First-principles data

Q: What does r2SCAN+SOC give for the v(Ti)⁰ defect (site 2 of 4) in NbTi3C2N2 in Pm, monoclinic (cell size N_atoms = 32)?
A: The N(E) within ~0.4 eV of EF is 0.287 states/eV per atom.

Task: estimate the vdW-DF-cx result for the Pb(V) defect in A15 V3Ge (1 of 24 replaced).
Answer: N(E) within ~0.4 eV of EF 0.975 states/eV per atom

Task: estimate the HSE06 result for Ga5Mg2 in I4/mmm, tetragonal.
Answer: N(E) within ~0.4 eV of EF 0.204 states/eV per atom

Task: estimate the r2SCAN result for SrPd4In in F-43m.
Answer: N(E) within ~0.4 eV of EF 0.406 states/eV per atom

Task: estimate the rev-vdW-DF2 result for Cu3Ag4 in R-3m, rhombohedral.
Answer: N(E) within ~0.4 eV of EF 0.280 states/eV per atom

Q: What does optB88-vdW give for the Ir(In) defect in B1 indium phosphide (6.25% Ir substitution)?
A: The N(E) within ~0.4 eV of EF is 0.462 states/eV per atom.

Task: estimate the HSE06 result for N substituting for C in Ti3TaC in C2/m (1 in 6).
Answer: N(E) within ~0.4 eV of EF 0.619 states/eV per atom

Task: estimate the AM05 result for NiYP in P6_3/mmc, hexagonal.
Answer: N(E) within ~0.4 eV of EF 0.489 states/eV per atom

Q: What does MS-PBEl give for the Mo(Nb) defect (site 1 of 5) in PtVNb14 in P4/mmm, tetragonal (1 of 28 replaced)?
A: The N(E) within ~0.4 eV of EF is 1.058 states/eV per atom.

Task: estimate the PBEsol result for the Ag(In) defect in InZr2C in R-3m, rhombohedral (1 of 7 replaced).
Answer: N(E) within ~0.4 eV of EF 0.419 states/eV per atom

Q: What does optB86b-vdW give for Al6AgNiRu2 in Amm2, orthorhombic?
A: The N(E) within ~0.4 eV of EF is 0.216 states/eV per atom.

Task: estimate the r2SCAN result for the v(O)⁰ defect (next to 1 Rh) in RhBa4O6 in I4/mmm, tetragonal (cell size N_atoms = 33).
Answer: N(E) within ~0.4 eV of EF 0.242 states/eV per atom

Q: What does HSE06 give for Co4Rh in P-6m2, hexagonal (remark: doubtful: the cell isn't fully relaxed)?
A: The N(E) within ~0.4 eV of EF is 0.357 states/eV per atom, the spin polarisation near the Fermi level is -28.42 % and the highest spin moment of any atom is 2.313 μ_B.

Q: What does PBEsol give for Magnéli phase Ti6O11?
A: The N(E) within ~0.4 eV of EF is 0.520 states/eV per atom, the spin polarisation near the Fermi level is 14.49 % and the highest spin moment of any atom is 0.249 μ_B.

Q: What does r2SCAN give for the Sb(Sn) defect in SnPt7 in Fm-3m, cubic (1 of 4 replaced)?
A: The N(E) within ~0.4 eV of EF is 0.933 states/eV per atom.

Task: estimate the LAK result for the Al(Ru)⁰ defect in Al3CuRu in I4mm, tetragonal (cell size N_atoms = 25).
Answer: N(E) within ~0.4 eV of EF 0.250 states/eV per atom

Q: What does SCAN+rVV10 give for Cu2Au4Ni in I4/mmm, tetragonal?
A: The N(E) within ~0.4 eV of EF is 0.448 states/eV per atom.

Task: estimate the vdW-DF-C09 result for GaInAsSb in P2/m.
Answer: N(E) within ~0.4 eV of EF 0.197 states/eV per atom

Task: estimate the r2SCAN+rVV10 result for Se substituting for As in Cu3AsS4 in P-43m (1 in 4).
Answer: N(E) within ~0.4 eV of EF 0.380 states/eV per atom

Task: estimate the r2SCAN result for the Sn(C) defect (next to 4 Nb) in Nb2ZrSi2C5 in P3m1, trigonal (1 of 20 replaced).
Answer: N(E) within ~0.4 eV of EF 0.242 states/eV per atom

Task: estimate the rev-vdW-DF2 result for Cu4PdSb in F-43m, cubic.
Answer: N(E) within ~0.4 eV of EF 0.418 states/eV per atom

Q: What does r2SCAN give for the v(Zn)⁰ defect in Zn2Ag2Ca3P4 in P-3m1, trigonal (cell size N_atoms = 33)?
A: The N(E) within ~0.4 eV of EF is 0.244 states/eV per atom.

Task: estimate the PBEsol result for the Sn(Al) defect in AlPd3 in I4/mcm, tetragonal (1 of 8 replaced).
Answer: N(E) within ~0.4 eV of EF 0.561 states/eV per atom

Task: estimate the HSE06 result for a neutral Ge vacancy (site 3 of 3) in IrGe2 in C2/m (36-atom cell).
Answer: N(E) within ~0.4 eV of EF 0.314 states/eV per atom